Calculated properties

[MGGAC] ordered LaP0.25As0.75 (Cmmm) (remark: doubtful: the gap is so narrow that the bands may be inverted): average electron effective mass = 0.18 m_e
[WC] ZnIn4P4S (R3m): average electron effective mass = 0.06 m_e